Crystal & Space group & System & Method & Remark & Result \\
\hline
neutral Se atom interacting with a second neutral Se atom in vacuum & - & lowest-energy state found, with respect to the isolated atoms & scalar-relativistic LDA & not checked against measurements & two-body interaction energy at 0.6 Å separation 1042.7 eV; two-body interaction energy at 0.7 Å separation 575.6 eV; two-body interaction energy at 0.8 Å separation 333.7 eV; two-body interaction energy at 0.9 Å separation 204.4 eV; two-body interaction energy at 1 Å separation 129.9 eV; two-body interaction energy at 1.1 Å separation 83.65 eV \\
the aqueous oxidation of the Ge-Si bond of GeH(SiH3)F-SiH3 (a cluster model of SiGe) by H2O2 & - & 3 further explicit waters, etchant at 1 mol/L, multistep oxidation & ωB97M-V/SMD//B3LYP-D4 & this method missed its lab check; no saddle was found, so a constrained structure stands in for it & G(TS2) − G(separated reactants) for the Ge–Si bond-breaking step at 25 °C 87.8 kJ/mol \\
Si occupying one C site near the interface between (11$\bar{2}$0)-oriented 4H-SiC and its SiO$_{2}$ overlayer & - & 3.7 Å inside the 4H-SiC as measured from interface 2, site with 4 bonds to Si & hybrid DFT (HSE06) & one site in one model; includes a wider rearrangement of the stack; not converged with the cell's size; its depth differs with its charge; this method missed its lab check & Hubbard U of the defect level, U_eff, with q = +3 as the middle charge state 0.05 eV; Hubbard U of the defect level, U_eff, with q = +2 as the middle charge state 1.26 eV; Hubbard U of the defect level, U_eff, with q = +1 as the middle charge state -1.06 eV \\
W & - & - & DFT (r2SCAN) & not checked against measurements & PDOS_W-s(E$_{F}$)/ΣPDOS(E$_{F}$) 3 %; W p-orbital share of the PDOS at E$_{F}$ 11 %; W d-orbital share of the PDOS at E$_{F}$ 86 % \\
initially bare diamond(100), with symmetric dimers (2×1), after adsorbing 15.8 O per nm² & - & reaction O(g) → O(surface), 1.01 nm² cell & RPBE//r²SCAN+rVV10 & r2SCAN+rVV10 missed its lab check on metals; a rebuilt layer, which a real surface needn't reach; r2SCAN+rVV10's magnetism here may be an artefact & integral reaction energy at this coverage, averaged from zero coverage -5.42 eV \\
a shorted capacitor of polar (Pca21) HfO2 (001) between LaO-ended LaNiO3(001) electrodes & - & 8 cation planes thick, cubic perovskite LaNiO3 strained to fit the film, abrupt single-domain model, polarization counted from cubic fluorite & r²SCAN+rVV10 & not checked against measurements; the electrode is strained by up to 6.6%; an electrode reconstructed & out-of-plane electric field in the film (negative when opposite to the polarization) -1.7 MV/cm \\
isolated neutral Fe–Te atom pair & - & lowest-lying state found, central collision (b = 0), energy in the centre-of-mass frame & scalar-relativistic MP2 & not checked against measurements & turning-point distance for a collision energy of 1 eV 1.863 Å; turning-point distance for a collision energy of 3 eV 1.772 Å; turning-point distance for a collision energy of 10 eV 1.597 Å; turning-point distance for a collision energy of 30 eV 1.366 Å; turning-point distance for a collision energy of 300 eV 0.862 Å; turning-point distance for a collision energy of 1000 eV 0.619 Å \\
the reactant complex of the gas-phase protolysis MoCl5 + HN(CH3)2 → Mo(N(CH3)2)Cl4 + HCl & - & doublet & ωB97M-V//ωB97X-D3(BJ) & not checked against measurements & enthalpy at 298 K with respect to the infinitely separated reactants -117.4 kJ/mol \\
AlH(CH$_{3}$)Cl(ads) → AlHCl(ads) + CH$_{3}$(ads) on mixed-terminated (Al/Sc) Al$_{3}$Sc(111) & - & - & optB88-vdW//rev-vdW-DF2 & the same calculation in rev-vdW-DF2 missed its lab check & transition-state energy relative to the adsorbed reactant 0.73 eV; E$_{TS}$ relative to the gas-phase reactant -0.99 eV \\
amorphous In2O3 & - & O atom (neighbours In at 2.04 Å (which has 5 O), In at 2.24 Å (5 O), In at 2.26 Å (6 O), In at 2.29 Å (7 O); 2.7 Å from the defect) at an O vacancy (charge 0; the missing O was bonded to 4 In; nearest metals In at 1.6 Å, In at 1.8 Å, In at 2.4 Å, In at 2.5 Å and In at 3.7 Å) & r²SCAN with half a core hole & such values missed their lab check; a learned potential made the glass & oxygen K-edge absorption threshold shift ΔE relative to the same atom in the absence of the defect -0.22 eV; ΔE$_{centroid}$ (O K-edge XAS, relative to the same atom without the defect) 0.08 eV \\
elementary step CoH(PF$_{3}$)$_{2}$* → Co(PF$_{3}$)$_{2}$* + H* at the Al/Co-terminated (110) surface of CoAl & - & - & RPBE//rev-vdW-DF2 & the saddle has no imaginary mode on a rigid slab & transition-state energy relative to the adsorbed reactant 0.30 eV \\
W native oxide, modeled as a-WO$_{3}$ with 4.1 OH/nm² & - & reaction O-H* + MoO2Cl2 → O-MoO2Cl* + HCl, 1.46 nm² supercell, gas pressure 10 Pa & transition-state theory on HSE06-D3(BJ)//r²SCAN+rVV10 & r2SCAN+rVV10 missed its lab check on sticking probabilities; a lower path may exist; one patch of a glass that a learned potential made; other bonds change too & Arrhenius activation energy of the reaction from the adsorbed state at 250 °C 0.45 eV; base-10 logarithm of the unimolecular rate constant from the adsorbed state in s⁻¹ at 250 °C 7.7; lg(k$_{rev}$/s⁻¹), T = 250 °C 10.5; log10 of the fraction of impinging molecules that react at 250 °C -1.9 \\
Ir (single atom) / free-standing pristine 1L 1H-MoSe$_{2}$ & - & - & HSE06+rVV10 on r²SCAN+rVV10 geometries & not checked against measurements & through-sheet diffusion barrier from where the atom lands 0.76 eV; through-sheet diffusion barrier from the deepest site 0.82 eV \\
lone sodium atom on a free-standing one-layer 1H-WS$_{2}$ membrane with a small pore of two neighbouring missing S columns & - & - & rev-vdW-DF2 on r²SCAN+rVV10 geometries & not checked against measurements & through-sheet diffusion barrier from where the atom lands 4.92 eV \\
N dangling bond (backed by three Ga) near the interface of Al$_{2}$O$_{3}$ on GaN(0001) & - & 1.1 Å into the GaN from interface 2, the N face, (000-1), of GaN against Al2O3, total charge +1, reaction: among the atoms of N-H + H on an anion, a step that breaks N-H and O-H and forms N-H, Al-O and O-H & HISS & one path at one site in one model; a more direct path may be much lower; not checked against measurements & energy of the transition state relative to the final state 1.91 eV \\
wurtzite-type AlN with lanthanum substituted on 16.7% of the cation sites & - & (0001) film, ε$_{xx}$ = ε$_{yy}$ = 0%, single SQS cell (Al$_{40}$La$_{8}$N$_{48}$) & r²SCAN+rVV10 & not checked against measurements & ε$_{⊥}$^S (static, E ⊥ c) 11.21; ε$_{zz}$ (static, z ∥ c) at constant strain 13.10 \\
monoclinic HfO$_{2}$ & - & Au interstitial (Au$_{i}$), charge +2, spin 1/2, about Ci symmetry, nucleus: Hf with 7 O at 2.04 to 2.22 Å, 2.99 Å from the atom with the most spin, mean of 2 alike & hybrid DFT (HSE06) & hardly checked against measurements for such a metal; this charge is never the stable one; the isotropic part lacks core polarization & ¹⁷⁷Hf HFC principal value A$_{ii}$ (lowest in magnitude) -5.13 MHz; ¹⁷⁷Hf HFC principal value A$_{ii}$ (second largest in magnitude) -5.42 MHz; largest-magnitude principal value of the ¹⁷⁷Hf hyperfine tensor -6.06 MHz \\
reaction CaH$_{2}$(g) + e⁻ → CaH⁻(g) + H(g) & - & - & ωB97M-V//ωB97X-D3(BJ) & not checked against measurements & thermochemical threshold E$_{th}$(0 K) 1.84 eV \\
amorphous oxide with a metal composition of In:Ga:Zn = 10:1:1 & - & O atom (neighbours Ga at 1.90 Å (which has 4 O), In at 2.09 Å (5 O), In at 2.29 Å (6 O), In at 2.29 Å (4 O); 2.69 Å from the defect) at an O vacancy (charge 0; the missing O was bonded to 3 In; nearest metals In at 2.0 Å, In at 2.1 Å, In at 2.3 Å, In at 2.9 Å and Zn at 3.2 Å) & DFT (r2SCAN) & such values missed their lab check; a learned potential made the glass; it may ionize in a larger cell & ¹⁷O NMR quadrupolar coupling parameter C_Q 3.34 MHz; asymmetry η$_{Q}$ of the quadrupole coupling tensor 0.51 \\
zinc-blende AlP & F$\bar{4}$3m & F atom occupying a P lattice site (FP), q = +2, with off-site relaxation of the fluorine atom & DFT-PBEsol & - & on-site force constant of F along the softest direction 2.6 eV/Å²; F self-force constant in the principal direction of intermediate stiffness 3.6 eV/Å²; largest eigenvalue of the on-site force-constant matrix of F 6.6 eV/Å² \\
gaseous Ni(tmeda)ClI & - & tmeda: tetramethylethylenediamine & ωB97X-D3(BJ) & - & dipole moment μ 8.64 D \\
Li adatom on free-standing 1H-MoSe$_{2}$ monolayer with a MoSe_3 vacancy cut from the upper face, one Mo removed with three of its Se neighbours & - & at the top of the penetration barrier & r²SCAN+rVV10 & - & out-of-plane position relative to the sheet center plane -0.76 Å; Bader charge on the Li atom 0.86 e; Hirshfeld magnetic moment of Li 0.02 μB; total magnetic moment 1 μB; nearest-neighbor Li–Se distance 2.36 Å; energy penalty for distorting the sheet 0.63 eV \\
splitting of the Si–O bond of Si(OH)$_{3}$-OB(OH)$_{2}$ (a molecular model of borosilicate glass) on reaction with H$_{3}$PO$_{4}$ in water & - & 1 M etchant, 3 more waters treated explicitly, associative channel & ωB97M-V/SMD//B3LYP-D4 & this method missed its lab check; the change with temperature is unreliable & Gibbs free energy barrier at 80 °C (largest rise from the reactants or any preceding minimum) 74.8 kJ/mol; per-bond log10 TST rate (rate in s⁻¹) for 1 M etchant at T = 80 °C 1.8; Gibbs free energy barrier at 160 °C (largest rise from the reactants or any preceding minimum) 93.1 kJ/mol; per-bond log10 TST rate (rate in s⁻¹) for 1 M etchant at T = 160 °C 1.7 \\
extra Cu atom in fluorosilicate glass (SiOF) with 7% F & - & charge state q = +2, electron chemical potential at midgap, average over the cells' most stable sites & r²SCAN+rVV10 on r²SCAN geometries & not checked against measurements; the glass is a bond-switching model & E$_{sol}$ (ref. bulk Cu) 5.09 eV; solution energy relative to a free Cu atom 0.96 eV \\
alpha-quartz SiO$_{2}$ & P3$_{2}$21 & Na interstitial (Na$_{i}$), N↑ − N↓ equivalent to 1 μB at q = 0 and 0 μB at q = -1, higher-lying local minimum at q = 0 & DD-r²SCAN & one charge is never the lowest (negative U) & acceptor ionization energy (0/-) 7.41 eV; acceptor level (0/-) below E$_{c}$ 3.17 eV \\
hexafluoroacetylacetone (enol) adsorbed on Si0.5Ge0.5(100), with OH on each dimer's Si and H on its Ge, on alternate sides of the row & - & coverage 0.82 per nm², reacted: 1 of its O on 1 Si, 1 of its C on 1 Ge, inserted into a surface bond, and in the surface 1 Ge-Si bond opened & rev-vdW-DF2//r²SCAN+rVV10 & not checked against measurements; one random arrangement of the alloy; other products may be lower & reactive chemisorption energy, gas-phase reference (negative = exothermic) -1.12 eV \\
isolated neutral Cu–Cs atom pair & - & putative electronic ground state & scalar-relativistic r²SCAN & - & HOMO level at 0.8 Å separation -2.51 eV; HOMO level at 0.9 Å separation -2.85 eV; HOMO level at 1 Å separation -3.10 eV; HOMO level at 1.1 Å separation -3.17 eV; HOMO level at 1.2 Å separation -3.16 eV; HOMO level at 1.3 Å separation -3.12 eV \\
lone calcium atom on a free-standing one-layer 1H-MoS$_{2}$ membrane with a small pore of two neighbouring missing S columns & - & relaxed adsorption geometry & r²SCAN+rVV10 & - & Bader charge on the Ca atom 1.51 e; Hirshfeld magnetic moment of Ca 0.00 μB; total magnetic moment 0 μB; nearest-neighbor Ca–S distance 2.69 Å; nearest-neighbor Ca–Mo distance 3.09 Å \\
star-C4 adsorbed on Rh(111) & - & star-C4: three bare carbon atoms around a fourth & rev-vdW-DF2 & - & d$_{min}$(C–Rh), adsorbate C to surface Rh 1.99 Å; d(C–C) in the adsorbate 1.51 Å \\
a-InGaZnO$_{4}$ (cooling rate 270 K/ps) & - & O atom (bonded to 2 Ga and 1 Zn; 2.78 Å from the defect) at an O vacancy holding one H (charge +1; as H on metal; the missing O was bonded to 1 Ga and 3 Zn; nearest metals Ga at 1.8 Å, Zn at 2.1 Å, Zn at 2.3 Å, Zn at 2.8 Å and Zn at 2.9 Å) & HSE06 on r²SCAN geometries & such values missed their lab check; a learned potential made the glass & ¹⁷O NMR quadrupolar coupling parameter C_Q 4.65 MHz \\
twofold-coordinated N with a dangling bond (bonded to two Si) near the Si$_{4}$O$_{5}$N$_{2}$/Si(001) interface & - & 4.6 Å into the amorphous Si4O5N2 from interface 2, total charge 0, reaction: N-H → bare N + H on a nearby anion & HSE06 + transition-state theory with a kT/h prefactor & one path at one site in one model; not checked against measurements & log10(k$_{f}$/s⁻¹) with zero-point energy correction at 125 °C -20.1; log10(k$_{f}$/s⁻¹) with zero-point energy correction at 400 °C -6.4; log10 of the reverse-reaction rate per second with zero-point vibrational energy correction, 125 °C 7.8; log10 of the reverse-reaction rate per second with zero-point vibrational energy correction, 400 °C 10.1 \\
aqueous conversion of [ZnCl2(H2O)2] (tetrahedral, singlet) to [ZnCl2(H2O)3] (trigonal bipyramidal, singlet) & - & balanced with H2O(l) & LC-ωPBE-D3(BJ)/SMD//B3LYP-D4 with no outer waters & not checked against measurements & Gibbs energy change under standard-state conditions at 25 °C 8.9 kJ/mol \\